formula, space group, functional, remark, heat of formation [eV per atom]
PtPd₃Ge₂Si₂, Amm2, DFT-PBE, -, -0.4
SnMgGe₂N₄, Cm, DFT-PBEsol, doubtful, -0.2
Sr₂ZrHfO₆ (strontium zirconium hafnium oxide), P4/mcc, MACE-MPA-0+D3(BJ) (machine-learned potential), -, -3.6
ZrTiSiGe, Pm, DFT-PBEsol, -, -0.8
Ga7P4As2Sb, R3m, PET-OMAD-S+D3(BJ) (machine-learned potential), -, -0.3
BaMn2Ge2O8, P-1, PBE+U, -, -2.3
YCuSe₂ (yttrium copper selenide), P2₁/c, DFT (LDA), doubtful: it includes the strain energy of another functional's geometry, -1.3
Ir₂Cu₃Al₃ intermetallic, P6̄m2, DFT-PBE, -, -0.3
In4AlP4Sb, Cm, DFT-PBE, -, -0.2
VTaHfC₃ (vanadium tantalum hafnium carbide), P3m1, DFT-PBEsol, -, -0.7
TiSiO₄, Cmmm, MS2, -, -2.8
GaInSb2, P3m1, MS2, -, -0.1
Sc₂Hf₂Al₃ intermetallic, P6/mmm, DFT (r2SCAN), doubtful: it includes the strain energy of another functional's geometry, -0.4
SbFeS₃, R3c, DFT-PBEsol, -, -0.3
HfAuSiP, P4/nmm, DFT (LDA), doubtful: it includes the strain energy of another functional's geometry, -0.5
HCoSe₂, Cmcm, TPSS, doubtful: it includes the strain energy of another functional's geometry, -0.1
GeIn2Sb2Te7, P3m1, DFT (LDA), -, -0.2
ZnSn3O4, P4mm, DFT (r2SCAN), doubtful: it includes the strain energy of another functional's geometry, -1.3
In4Al2P3As3, Cm, DFT (LDA), -, -0.3
Cd₄Hg₂SSe₅, P3m1, PET-OMat-S (machine-learned potential), -, -0.5
Al₄P₃As, Cm, DFT-PBE, -, -0.6
Al₂PAs, Pmm2, DFT (LDA), doubtful: it includes the strain energy of another functional's geometry, -0.5
WTa3N4, P2/m, PET-OMat-S (machine-learned potential), -, -0.8
InGaSSe, P3m1, r2SCAN+rVV10, doubtful: it includes the strain energy of another functional's geometry, -0.7
TiNiIn, Amm2, SevenNet-l3i5 (machine-learned potential), -, -0.1
CaZnW₂O₈ (calcium zinc tungsten oxide), P2, DFT-PBEsol, -, -2.3
ZrNb2Si3O12, P1, SevenNet-l3i5+D3(BJ) (machine-learned potential), -, -2.6
GaSb3Te6, Cm, PET-OMat-S (machine-learned potential), doubtful: it includes the strain energy of another functional's geometry, -0.1
Y2ScInN4, R3m, DFT (r2SCAN), -, -1.5
SrPtSb (strontium platinum antimonide), P6̄m2, PET-MAD-S 1.6 (machine-learned potential), -, -1.1
ScNi6AsP3, P-6m2, SCAN, doubtful: it includes the strain energy of another functional's geometry, -0.6
GeSnO₄, P6₃mc, DFT-PBE, -, -1.4